Calculated properties

diamond-cubic Ge, tungsten substitutional, at the measured lattice, charge -1, spin 1/2, about D2d symmetry, nucleus: Ge with 4 Ge at 2.44 to 2.46 Å, 4.01 Å from the atom with the most spin, mean of 8 alike by HSE (remark: the isotropic part lacks core polarization) → smallest-magnitude principal value of the ⁷³Ge hyperfine tensor -0.76 MHz, ⁷³Ge hyperfine principal value A_2 (ordered by magnitude) -0.81 MHz, ⁷³Ge principal hyperfine coupling constant (largest in magnitude) -1.31 MHz